Calculated properties

Within PBEsol on r²SCAN geometries, dissolved Au in ZrB2 (P6/mmm) (rich limits set by the pure elements or spontaneous vacancies, ignoring other compounds) (remark: the same calculation in r2SCAN missed its lab check; may not be converged with the cell's size; this route is in doubt) is found to have an equilibrium activation energy for diffusion by the Zr vacancy mechanism, relative to its most stable site (Zr-rich limit) of 13.45 eV and an activation energy for Zr-vacancy-mediated diffusion at equilibrium under B-rich conditions, referenced to the most stable site of 6.80 eV.
Pd in solid solution in ZrC (Fm-3m) (Δμi ≤ 0 and vacancy E_f ≥ 0 as the only bounds on the rich limits, no limits from other compounds) was studied in RPBE on r²SCAN geometries (remark: the same calculation in r2SCAN missed its lab check; this route is in doubt), where its equilibrium activation energy for diffusion by the Zr vacancy mechanism, relative to its most stable site (Zr-rich limit) equals 10.07 eV and its activation energy for Zr-vacancy-mediated diffusion at equilibrium under C-rich conditions, referenced to the most stable site equals 7.44 eV.